Computed values

Task: estimate the PBEsol result for CaGePRh<sub>2</sub> in I4mm.
Answer: calculated density 7.063 g/cm^3, average nearest-neighbour interatomic distance 2.512 Å, unit cell dimension a 4.029 Å, c-axis lattice parameter 10.12 Å and mean distance between the calcium site and the 20 closest atoms 3.322 Å

Q: What does r2SCAN give for Ga<sub>3</sub>InSb<sub>4</sub> in P-4m2?
A: The calculated density is 5.546 g/cm^3, the average nearest-neighbour interatomic distance is 2.685 Å, the unit cell dimension a is 4.410 Å, the c-axis lattice parameter is 12.49 Å and the mean distance between the antimony site and the 4 closest atoms is 2.703 Å.

Q: What does r2SCAN give for Mg<sub>2</sub>S<sub>3</sub>Se<sub>3</sub>Zn<sub>4</sub> in P2/m?
A: The calculated density is 4.904 g/cm^3, the average nearest-neighbour interatomic distance is 2.551 Å, the unit cell dimension a is 6.416 Å, the unit-cell parameter b is 3.726 Å, the c-axis lattice parameter is 9.112 Å and the cell angle beta (conventional cell) is 90.83 °.

Task: estimate the r2SCAN result for Sc2Ni3Rh3B4 in Cmmm.
Answer: calculated density 7.413 g/cm^3, average nearest-neighbour interatomic distance 2.248 Å, unit cell dimension a 5.141 Å, unit-cell parameter b 8.688 Å, c-axis lattice parameter 6.198 Å and mean interatomic distance between rhodium and its 4 nearest neighbouring atoms 2.140 Å

Q: What does r2SCAN give for NbIrLi in P-62m?
A: The calculated density is 10.97 g/cm^3, the average nearest-neighbour interatomic distance is 2.621 Å, the unit cell dimension a is 7.351 Å, the c-axis lattice parameter is 2.833 Å and the mean distance between the lithium site and the 12 closest atoms is 2.764 Å.

Task: estimate the r2SCAN result for Sr2Pb in Fm-3m.
Answer: calculated density 4.848 g/cm^3, average nearest-neighbour interatomic distance 3.491 Å, unit cell dimension a 8.062 Å and mean distance between the lead site and the 8 closest atoms 3.491 Å

Task: estimate the r2SCAN+rVV10 result for Ge<sub>3</sub>O<sub>4</sub>Sn in Pm.
Answer: calculated density 5.159 g/cm^3, average nearest-neighbour interatomic distance 1.934 Å, unit cell dimension a 4.593 Å, unit-cell parameter b 3.081 Å, c-axis lattice parameter 9.112 Å and cell angle beta (conventional cell) 90.76 °

Task: estimate the r2SCAN result for CGe in I212121.
Answer: calculated density 5.781 g/cm^3, average nearest-neighbour interatomic distance 1.848 Å, unit cell dimension a 4.470 Å, unit-cell parameter b 4.712 Å, c-axis lattice parameter 9.236 Å and mean distance between the carbon site and the 4 closest atoms 1.848 Å

Task: estimate the PBEsol result for Sr2AlTaO6 in R-3.
Answer: calculated density 6.786 g/cm^3, average nearest-neighbour interatomic distance 2.074 Å, unit cell dimension a 5.494 Å, c-axis lattice parameter 13.46 Å and mean distance between the strontium site and the 3 closest atoms 2.699 Å

Task: estimate the r2SCAN result for TiVW2N2 in Imm2.
Answer: calculated density 11.93 g/cm^3, average nearest-neighbour interatomic distance 2.071 Å, unit cell dimension a 4.208 Å, unit-cell parameter b 4.210 Å, c-axis lattice parameter 7.770 Å and mean distance between the tungsten site and the 3 closest atoms 2.101 Å

Q: What does HSE06 give for As<sub>2</sub>Ga<sub>3</sub>InPSb in Pmm2?
A: The calculated density is 5.201 g/cm^3, the average nearest-neighbour interatomic distance is 2.457 Å, the unit cell dimension a is 4.137 Å, the unit-cell parameter b is 8.258 Å, the c-axis lattice parameter is 5.856 Å and the mean interatomic distance between arsenic and its 4 nearest neighbouring atoms is 2.520 Å.

Task: estimate the r2SCAN+D3(BJ) result for Ba<sub>3</sub>Br<sub>4</sub>SrTe<sub>2</sub> in Pm.
Answer: calculated density 4.377 g/cm^3, average nearest-neighbour interatomic distance 3.197 Å, unit cell dimension a 8.447 Å, unit-cell parameter b 4.868 Å, c-axis lattice parameter 10.31 Å and cell angle beta (conventional cell) 106.0 °